First-principles data

Formula & Space group & System & Method & V/N [Å³/atom] \\
\hline
tetragonal TiWAl6 & P4/mmm & biaxial ε∥ = -2.4%, (001) plane & PW91 & 14.9 \\
orthorhombic InB3Sb4 & Pmm2 & - & PET-OMAD-S (machine-learned potential) & 21.1 \\